{"formula": "thiospinel NiCo₂S₄", "xc": "GGA-PBEsol", "density of states within about 0.4 eV of the Fermi level [states/eV per atom]": 0.522}
{"formula": "trigonal Cd₃SSeTe", "sg": "No. 156", "case": "(112̄0) surface, 8.8 Å thin film", "xc": "PBE+D3(BJ)", "remark": "doubtful: it includes the strain energy of another functional's geometry", "surface energy [J/m2]": 0.45}
{"formula": "hcp Cu", "sg": "P63/mmc", "case": "(11-20) surface, 5.1 Å film", "xc": "GGA-PBE", "density of states within about 0.2 eV of the Fermi level [states/eV per atom]": 0.387}
{"formula": "monoclinic HfNbAl₆", "sg": "No. 12", "xc": "GGA-PBE", "density of states within about 0.4 eV of the Fermi level [states/eV per atom]": 0.274}